LuTiO3 (space group Pnma) was studied in r²SCAN+U (remark: without scattering by spins), where its a-axis lattice thermal conductivity κ_lat at 300 K (r2SCAN+U, phonon BTE) equals 5.00 W/m-K, its lattice thermal conductivity along the b axis at 300 K (BTE, r2SCAN+U) equals 4.06 W/m-K, its κph ∥ c (300 K, BTE, r2SCAN with Hubbard U) equals 4.37 W/m-K, its maximum directional κL at 300 K from the r2SCAN+U phonon Boltzmann transport equation equals 5.00 W/m-K and its κl,avg (300 K, isotopically pure, BTE, r²SCAN+U) equals 4.50 W/m-K.
LiNiSnO4 (space group Imma) was studied in r²SCAN+U (remark: without scattering by spins), where its a-axis lattice thermal conductivity κ_lat at 300 K (r2SCAN+U, phonon BTE) equals 11.80 W/m-K, its lattice thermal conductivity along the b axis at 300 K (BTE, r2SCAN+U) equals 9.74 W/m-K, its κph ∥ c (300 K, BTE, r2SCAN with Hubbard U) equals 8.93 W/m-K, its maximum directional κL at 300 K from the r2SCAN+U phonon Boltzmann transport equation equals 11.80 W/m-K and its κl,avg (300 K, isotopically pure, BTE, r²SCAN+U) equals 10.39 W/m-K.
Mn3V2O8 (space group Cmce) was studied in r²SCAN+U (remark: without scattering by spins), where its a-axis lattice thermal conductivity κ_lat at 300 K (r2SCAN+U, phonon BTE) equals 4.01 W/m-K, its lattice thermal conductivity along the b axis at 300 K (BTE, r2SCAN+U) equals 3.68 W/m-K, its κph ∥ c (300 K, BTE, r2SCAN with Hubbard U) equals 4.53 W/m-K, its maximum directional κL at 300 K from the r2SCAN+U phonon Boltzmann transport equation equals 4.53 W/m-K and its κl,avg (300 K, isotopically pure, BTE, r²SCAN+U) equals 4.08 W/m-K.
Within r²SCAN+U, MoSi2O6 (space group C2/c) (remark: without scattering by spins) is found to have an a-axis lattice thermal conductivity κ_lat at 300 K (r2SCAN+U, phonon BTE) of 4.38 W/m-K, a lattice thermal conductivity along the b axis at 300 K (BTE, r2SCAN+U) of 3.43 W/m-K, a κph ∥ c (300 K, BTE, r2SCAN with Hubbard U) of 6.33 W/m-K, a maximum directional κL at 300 K from the r2SCAN+U phonon Boltzmann transport equation of 6.42 W/m-K and a κl,avg (300 K, isotopically pure, BTE, r²SCAN+U) of 4.76 W/m-K.
Within r²SCAN+U, Cu2CoO4 (space group Fd-3m) (remark: without scattering by electrons or spins) is found to have an a-axis lattice thermal conductivity κ_lat at 300 K (r2SCAN+U, phonon BTE) of 40.13 W/m-K, a lattice thermal conductivity along the b axis at 300 K (BTE, r2SCAN+U) of 40.13 W/m-K, a κph ∥ c (300 K, BTE, r2SCAN with Hubbard U) of 40.13 W/m-K, a maximum directional κL at 300 K from the r2SCAN+U phonon Boltzmann transport equation of 40.13 W/m-K and a κl,avg (300 K, isotopically pure, BTE, r²SCAN+U) of 40.56 W/m-K.
Within r²SCAN+U, NdMnO4 (space group I41/amd) (remark: without scattering by spins) is found to have an a-axis lattice thermal conductivity κ_lat at 300 K (r2SCAN+U, phonon BTE) of 8.46 W/m-K, a lattice thermal conductivity along the b axis at 300 K (BTE, r2SCAN+U) of 8.46 W/m-K, a κph ∥ c (300 K, BTE, r2SCAN with Hubbard U) of 11.53 W/m-K, a maximum directional κL at 300 K from the r2SCAN+U phonon Boltzmann transport equation of 11.53 W/m-K and a κl,avg (300 K, isotopically pure, BTE, r²SCAN+U) of 9.55 W/m-K.
Within r²SCAN+U, BiNiIO6 (space group P-31c) (remark: without scattering by spins) is found to have an a-axis lattice thermal conductivity κ_lat at 300 K (r2SCAN+U, phonon BTE) of 4.92 W/m-K, a lattice thermal conductivity along the b axis at 300 K (BTE, r2SCAN+U) of 4.92 W/m-K, a κph ∥ c (300 K, BTE, r2SCAN with Hubbard U) of 4.24 W/m-K, a maximum directional κL at 300 K from the r2SCAN+U phonon Boltzmann transport equation of 4.92 W/m-K and a κl,avg (300 K, isotopically pure, BTE, r²SCAN+U) of 4.71 W/m-K.
Within r²SCAN+U, ordered LiNiGa0.5Al0.5O3 (space group C2) (remark: without scattering by spins) is found to have an a-axis lattice thermal conductivity κ_lat at 300 K (r2SCAN+U, phonon BTE) of 10.28 W/m-K, a lattice thermal conductivity along the b axis at 300 K (BTE, r2SCAN+U) of 9.39 W/m-K, a κph ∥ c (300 K, BTE, r2SCAN with Hubbard U) of 8.50 W/m-K, a maximum directional κL at 300 K from the r2SCAN+U phonon Boltzmann transport equation of 10.29 W/m-K and a κl,avg (300 K, isotopically pure, BTE, r²SCAN+U) of 9.38 W/m-K.